[DFT-r2SCAN] trigonal K3U2NpO9 [#164]: magnetic moment = 0.00 μB per atom
[DFT-r2SCAN] trigonal Cs3BaTc2O8 [#164]: spontaneous magnetization = 0.11 T, degree of spin polarisation at the Fermi energy = 100 %
[DFT-r2SCAN] tetragonal WCrPt6 [#123]: elastic tensor component C11 = 349 GPa, elastic tensor component C12 = 208 GPa, elastic tensor component C13 = 212 GPa, elastic tensor component C33 = 348 GPa, elastic tensor component C44 = 132 GPa, elastic tensor component C66 = 141 GPa
[r²SCAN+U+rVV10] rhombohedral K3Na3VCl8 [#166]: size of the Na NMR quadrupolar coupling C_Q = 1.01 MHz, highest NQR transition frequency for Na = 0.514 MHz, vanadium electric field gradient (V_zz) = 0.196 ×10²¹ V/m², EFG asymmetry parameter η at the V site = 0.00, size of the V NMR quadrupolar coupling C_Q = 0.246 MHz, highest NQR transition frequency for V = 0.053 MHz